Simulation summary

PdH [Fm-3m] was studied in r2SCAN+rVV10, where its elastic modulus C33 equals 224 GPa, its elastic modulus C44 equals 65.9 GPa and its elastic modulus C66 equals 65.9 GPa.
LiSrAlF6 [#163] was studied in DFT (LDA), where its elastic modulus C33 equals 111 GPa, its elastic modulus C44 equals 50.8 GPa and its elastic modulus C66 equals 33.0 GPa.
Within r2SCAN+D4, rock-salt AgCl [#225] is found to have an elastic modulus C33 of 76.4 GPa, an elastic modulus C44 of 5.1 GPa and an elastic modulus C66 of 5.1 GPa. Experiment gives it a C44 of 6.25 GPa (NaCl structure, single crystal, 298 K).
BaV2O6·H2O [#19] was studied in optB88-vdW, where its elastic modulus C33 equals 35.7 GPa, its elastic modulus C44 equals 16.1 GPa and its elastic modulus C66 equals 26.6 GPa.
Within DFT-r2SCAN, ZB InP is found to have an elastic modulus C33 of 97.0 GPa, an elastic modulus C44 of 45.6 GPa and an elastic modulus C66 of 45.6 GPa. Experimentally, it has a C44 of 46 GPa (single crystal, 298 K).
Y3Ga5O12 garnet was studied in DFT-r2SCAN, where its elastic modulus C33 equals 288 GPa, its elastic modulus C44 equals 93.9 GPa and its elastic modulus C66 equals 93.9 GPa. Experimentally, it has a C44 of 95.5 GPa (garnet, single crystal, 300 K).
Within BEEF-vdW, greenockite (CdS) is found to have an elastic modulus C33 of 82.0 GPa, an elastic modulus C44 of 14.0 GPa and an elastic modulus C66 of 15.6 GPa. In experiments on it, the C33 is 93.8 GPa (hexagonal, class 6mm), the C44 is 14.87 GPa (hexagonal, single crystal, 298 K) and the C66 is 16.3 GPa (wurtzite, single crystal).
zircon-type DyVO4 was studied in B3LYP, where its elastic modulus C33 equals 314 GPa, its elastic modulus C44 equals 49.3 GPa and its elastic modulus C66 equals 20.3 GPa. Measurements on it find a C66 of 15 GPa (tetragonal I4_1/amd, 298 K, Brillouin scattering).
δ3-MoN was studied in DFT-r2SCAN, where its elastic modulus C33 equals 752 GPa, its elastic modulus C44 equals 253 GPa and its elastic modulus C66 equals 150 GPa.
CuSe3Br [Pmna] was studied in SCAN, where its elastic modulus C33 equals 51.3 GPa, its elastic modulus C44 equals 14.9 GPa and its elastic modulus C66 equals 5.4 GPa.
Within DFT-PBE, Mo2BC [#63] is found to have an elastic modulus C33 of 561 GPa, an elastic modulus C44 of 173 GPa and an elastic modulus C66 of 178 GPa.
Within r2SCAN+D3, cyanospinel K2Cd(CN)4 is found to have an elastic modulus C33 of 22.1 GPa, an elastic modulus C44 of 2.1 GPa and an elastic modulus C66 of 2.1 GPa.
chalcopyrite CuGaTe2 [I-42d] was studied in vdW-DF3-opt2, where its elastic modulus C33 equals 71.1 GPa, its elastic modulus C44 equals 32.6 GPa and its elastic modulus C66 equals 32.8 GPa.
Within vdW-DF2, CuMnO2 [#12] is found to have an elastic modulus C33 of 300 GPa, an elastic modulus C44 of 31.0 GPa and an elastic modulus C66 of 36.0 GPa.
Within DFT-PBE, hexagonal La2O3 [P-3m1] is found to have an elastic modulus C33 of 129 GPa, an elastic modulus C44 of 55.9 GPa and an elastic modulus C66 of 39.3 GPa.